We ran RPBE//r2SCAN+rVV10 on the etch step (*N)2(*NH)Si(NH2) + H2O(g) → (*N)2(*NH)Si(OH) + NH3(g) (H2O replacing NH2) on β-Si$_3$N$_4$(0001) with a NH$_2$ coverage of 6.0 nm⁻² and a NH coverage of 6.0 nm⁻² (1.50 nm² slab cell) (remark: not checked against measurements) and found that its energy of adsorption before the reaction step (negative if bound) is -0.13 eV, its net reaction energy including product desorption, relative to the separated reactants is -0.75 eV, its reaction energy before product desorption, relative to the separated reactants is -0.55 eV and its product desorption energy is -0.21 eV.
When a Si atom (bonded to 1 H at 1.70 Å and 3 C at 1.80 to 1.83 Å; bonded to the added H; 6.1 Å into the 4H-SiC from the interface at the Si face (0001) of 4H-SiC) at interstitial H (charge +1; 4.5 Å into the 4H-SiC from the interface at the Si face (0001) of 4H-SiC) in a stack of SiO$_2$ on 4H-SiC(0001) and (000-1) is calculated with r2SCAN ΔSCF on HSE06 geometries (remark: atoms' shifts narrowly missed their lab check; one small model of the interface; the frozen core made Si's shifts 12% too large in test molecules), the Si 2p chemical shift relative to the same atom in the absence of the defect is 1.08 eV.
We ran PBEsol on rescaled r2SCAN geometries (VASP) on boron occupying the carbon site at a fault with the (4,1) stacking sequence on the (0001) plane of SiC (space group P6$_3$mc, #186) (polytype 4H, Zhdanov numbers along the outward normal of the Si face, net charge -1) (remark: not checked against measurements; uncertain by about 0.005 eV from the potential step across the fault) and found that its energy change on moving the guest from a bulk cubic site on its lower-energy side of the polar fault to the site nearest the fault plane (negative if bound) is 0.039 eV and its energy change on moving the guest from a bulk cubic site on its lower-energy side of the polar fault to the lowest-energy site near the fault (negative if bound) is -0.055 eV.
When the gas-phase dissociation Zr(MeCp)Me(OMe) → Zr(MeCp)Me + OCH3 is calculated with r2SCAN-D4//ωB97X-D3(BJ) (remark: not checked against measurements), the bond dissociation energy D_0 is 4.90 eV.
We ran DFT (LDA) on polar orthorhombic (Pca21) HfO2 with Ti on 6.25% of the cation sites ((111) film at +3% biaxial strain, one quasi-random Hf30Ti2O64 cell, single domain, axis 1 the long one and 3 along the polarization as counted from fluorite) (remark: not checked against measurements; linear only in small strains) and found that its e33 piezoelectric coefficient is -2.13 C/m², its e31 piezoelectric coefficient is -3.75 C/m², its e32 piezoelectric coefficient is -2.51 C/m², its e15 piezoelectric coefficient is -0.80 C/m² and its e24 piezoelectric coefficient is 0.71 C/m².
When a rearranged form of bare C54-TiSi2(001), after adsorbing 3.8 H per nm² (1.57 nm² slab cell) is calculated with r2SCAN+rVV10, the mean Bader charge (added H bonded to 1 Si and 1 Ti) is -0.68 e, the mean H-Ti bond length (added H bonded to 1 Si and 1 Ti) is 1.966 Å and the mean H-Si bond length (added H bonded to 1 Si and 1 Ti) is 1.605 Å.
When CH$_3$CH$_2$CHC on Al-terminated RuAl(100) is calculated with rev-vdW-DF2 (remark: this method missed its lab check), the formation energy referenced to gas-phase CH$_4$ and H$_2$ is 4.08 eV.
We ran LAK on r2SCAN geometries on an In atom (bonded to 5 O; to 6 O without the defect; 2.54 Å from the defect) at an O vacancy (charge +2; the missing O was bonded to 1 In, 1 Ga and 1 Zn; nearest metals Zn at 2.1 Å, In at 2.5 Å, Ga at 3.0 Å, Ga at 3.1 Å and Ga at 3.5 Å) in a-InGaZnO$_4$ model prepared by cooling at 270 K/ps (remark: such values missed their lab check, which had only other elements; a learned potential made the glass) and found that its C_Q (e²qQ/h) of ¹¹⁵In is 295 MHz.
We ran r2SCAN on r2SCAN+rVV10 geometries on a C atom (in C5CrO5; bonded to O and Cr, and to Ni of the surface) of reacted Cr(CO)6 (split into C5CrO5 (on Ni and Si) and CO (on Ni)) on clean NiSi(010) surface (indexed in Pnma with b as the shortest axis) (surface coverage 0.89 nm⁻²) (remark: the thin slab distorts; the surface is metastable, as it has a lower form; other products may be lower) and found that its ground-state QTAIM charge of C is 0.80 e, its QTAIM charge of C in the presence of the core hole, including the hole's charge is 0.13 e and its extra electrons in the adsorbate's Bader volumes with the core hole relative to the ground state (overestimate of charge transfer) is 0.98.
We ran r2SCAN+rVV10 on an unsupported (101) nanosheet comprising 8 cationic layers of orthorhombic Pca21-HfO$_2$ (polarization along c, H$_2$O adsorbed on both sides, 4 per side per 36 Å² surface cell) (remark: not checked against measurements; it may have no barrier to the lower form; some molecules are loosely bound and turn easily; sensitive to the arrangement of H; only metastable; the k-mesh can miss a band edge) and found that its IE (positive polar face) is 4.61 eV, its ionisation energy at the polarisation's negative face is 6.86 eV, its E$_{vac}$ − E$_{CBM}$ at the positive polar face is 1.26 eV, its electron affinity of the negative polar surface is 3.50 eV and its calculated bandgap energy (counting any surface states) is 3.36 eV.
We ran scalar-relativistic CCSD(T) on a pair of neutral F and Br atoms in vacuum (lowest electronic state obtained, classical binary collision, repulsive part of the potential only, energy in the centre-of-mass frame) (remark: not checked against measurements) and found that its momentum-transfer cross section at 100 eV is 2.61 Å², its momentum-transfer cross section at 300 eV is 1.61 Å², its momentum-transfer cross section at 1000 eV is 0.774 Å² and its momentum-transfer cross section at 3000 eV is 0.348 Å².
We ran harmonic transition-state theory on rev-vdW-DF2 on the reaction CH2OH* → CHOH* + H* on Al/Rh-terminated RhAl(110) (remark: this method missed its lab check on barriers) and found that its log10 of the rate constant of the forward reaction in s⁻¹ at 200 °C is 7.1, its log10 of the rate constant of the forward reaction in s⁻¹ at 300 °C is 8.1, its log10 of the rate constant of the forward reaction in s⁻¹ at 400 °C is 8.8 and its log10 k$_b$ (s⁻¹ per site, unit coverages) at 300 °C is 7.8.
When gaseous Sn(OEt) (name: ethoxotin) is calculated with binary-encounter-Bethe (BEB) theory on Hartree-Fock orbitals with an ωB97M-V threshold (remark: not checked against measurements), the ⟨σ$_{ion}$ v⟩ for Maxwellian electrons at kT_e = 2 eV is 1.2e-15 m³/s, the ⟨σ$_{ion}$ v⟩ for Maxwellian electrons at kT_e = 3 eV is 5.4e-15 m³/s, the ⟨σ$_{ion}$ v⟩ for Maxwellian electrons at kT_e = 5 eV is 2.3e-14 m³/s and the ⟨σ$_{ion}$ v⟩ for Maxwellian electrons at kT_e = 10 eV is 9.4e-14 m³/s.
When the vapor-phase ligand metathesis of Ta(CH$_3$)$_3$Cl$_2$ with SiH$_2$Cl$_2$ giving Ta(CH$_3$)$_2$Cl$_3$ and SiH$_2$ClCH$_3$ is calculated with ωB97M-V//ωB97X-D3(BJ) (remark: not checked against measurements), the reaction enthalpy ΔH$_r$ (298 K) is -65.9 kJ mol⁻¹, the ΔG$_{rxn}$ (100 °C, 1 bar) is -68.0 kJ mol⁻¹, the ΔG$_{rxn}$ (200 °C, 1 bar) is -68.9 kJ mol⁻¹, the ΔG$_{rxn}$ (300 °C, 1 bar) is -69.9 kJ mol⁻¹ and the ΔG$_{rxn}$ (400 °C, 1 bar) is -71.0 kJ mol⁻¹.
When an O atom (bonded to 4 Zn; 3.54 Å from the defect) at interstitial H (charge +1; as a hydroxyl; nearest metals Zn at 2.4 Å, Zn at 2.4 Å, Zn at 2.4 Å, Zn at 2.5 Å and Zn at 2.5 Å) in amorphous In-Zn oxide (In:Zn = 1:5) is calculated with DFT (r2SCAN) (remark: not checked against measurements; a learned potential made the glass; without the cell's charged background, about 0.2 eV higher per unit of positive charge; with the core hole its sign may differ), the initial-state chemical shift of the O 1s binding energy from its mean in the defect-free film is -0.52 eV and the initial-state O 1s core-level binding energy shift relative to the same atom in the defect-free structure is 0.04 eV.
We ran LC-ωPBE-D3(BJ)/SMD//B3LYP-D4 on the aqueous cleavage of the Si-O bond of SiF2-O in the ring SiF2O(SiH2O)3 (a cluster model of SiO2) by HF with H3O⁺ (3 further explicit waters, etchant at 1 mol/L, its parts already together, associative path) (remark: this method missed its lab check) and found that its Gibbs energy of activation at 25 °C taken as the largest increase from the reactants or any preceding minimum is 57.9 kJ mol⁻¹ and its log10 k (Eyring, per bond, k in s⁻¹, 25 °C, 1 M preassociated etchant) is 2.6.